First-principles data

Sn$_7$MoO$_{16}$ (C2)
functional: r2SCANh
calculated E$_{gap}$: 1.22 eV